At the r²SCAN+rVV10 level, Ca3MoO6(01-12) surface (R-3) shows a γ_surf of 1.20 J/m2. At the DFT-r2SCAN level, TiV4W (C2/m) (spin-unpolarized) shows a volume per atom of 14.3 A^3/atom. According to DFT-r2SCAN, PtZnGe (F-43m) has a density of 10.68 g/cm³, an energy relative to competing phases of 31 meV/atom, a cohesive energy per atom of 4.07 eV per atom and a DOS(EF) of 0.39 per eV per atom. At the r²SCAN+rVV10 level, Hg8Zn3CoSe12 (P1) shows a ΔEf of -0.38 eV per atom. According to DFT-r2SCAN, γ-Au5Zn8(100) surface has a γ_surf of 0.93 J/m2. According to r²SCAN+rVV10, the (331) surface of Sc4ZrO (C2/c) has an electron work function of 3.17 eV. According to a search for surface states (r²SCAN), Sr2CaWO6 (Pmmn) (remark: the crystal distorts in a learned potential) has a calculated extension of empty surface states into the gap from the conduction band edge of 0.05 eV, a calculated intrusion of filled surface bands into the bulk gap of 0.61 eV and a calculated energy range of the band gap covered by surface states of 0.66 eV. According to DFT-r2SCAN, trinickel boride(101) surface (Pnma) (spin-unpolarized) has an electron work function of 4.72 eV.